Task: estimate the HSE06 ΔSCF on r2SCAN+rVV10 geometries result for a Y atom (in C12H14Y; bonded to 10 C, and to 2 O of the surface) of the adsorbed product of the step O-H* + Y(MeCp)3 → O-Y(MeCp)2* + MeCpH on OH-terminated α-cristobalite SiO₂(101) bearing 4.9 single Si–OH groups per square nanometer (adsorbate coverage of 0.61 per nm²) (remark: its lab check passed, but had no case like this; its calibration, in a metal, may not carry over; the product may have lower forms; less sure for a transition metal in a compound).
Answer: BE(Y 3d5/2) relative to E_vac of the surface prior to adsorption (single-line experimental calibration) 162.27 eV